Simulation summary

compound  symmetry  method  calculated band gap E_g [eV]
tetragonal Ti4Ni4Ge7  I4/mmm, #139  DFT (r2SCAN)  0.00